The (111) facet of Li4Zr3O8 (space group C2/m) was studied in r2SCAN+rVV10 (remark: from the mean of two faces 0.8 eV apart; a learned potential puts a cut that couldn't be used 0.37 J/m² lower; the crystal distorts in a learned potential), where its semilocal IP equals 5.85 eV and its electron affinity (semilocal DFT) equals 2.26 eV. Within r2SCAN, monoclinic Ni4B3 is found to have a r²SCAN adsorption energy of H2O of -0.71 eV, a r²SCAN adsorption energy of NH3 of -1.19 eV and a ΔEad(H2O) − ΔEad(NH3) from DFT with r²SCAN of 0.476 eV. Ba2NF (space group R-3m) was studied in HSE06, where its theoretical electronic band gap equals 1.86 eV. Within DD-r2SCANH with spin-orbit coupling, Cd5TeS4 (space group I-4) is found to have an energy by which the lowest direct gap exceeds the band gap with the DD-r2SCANH functional of 0.00 eV. As measured, AgBC4N4 (P-43m) has a density of 1.964 g/cm³ (cubic, X-ray density). Within r2SCAN, AgBC4N4 (space group P-43m) is found to have a mass density of 1.95 g/cm^3, a ΔE vs. competing phases of 585 meV/atom and a cohesive energy per atom of 5.56 eV atom⁻¹. The (112) facet of La2Ni4ZnSi3 (space group P-4m2) was studied in r2SCAN (remark: on (112), O next to La, H to La and Ni), where its DFT-r2SCAN reaction barrier for H2O dissociation from the adsorbed molecular precursor equals 0.54 eV and its H2O dissociation TS energy (r2SCAN) equals -0.28 eV. Within HSE06, La7BiTa8O8N16 (space group Fmm2) is found to have a magnetization M of 0.00 Bohr magnetons per atom. Sr6N3Cl2F (space group P-3m1) (gap: HSE06, wavelength: 589, thickness: 500) was studied in r2SCAN with independent particles and HSE06's gap, where absorption reaches 1 per μm (remark: by direct transitions alone, 0.18 eV above the indirect gap), where its absorption onset (α = 1 μm⁻¹) equals 2.98 eV.